Task: estimate the rev-vdW-DF2 result for WMo3Se8 in P-6m2.
Answer: calculated smallest valence-to-conduction band gap at the same k-point 1.311 eV

Task: estimate the r²SCAN result for HgPbO₃ in R32, #155 (+1% biaxial strain in the (0001) plane).
Answer: lattice strain perpendicular to the (0001) planes -1.181 %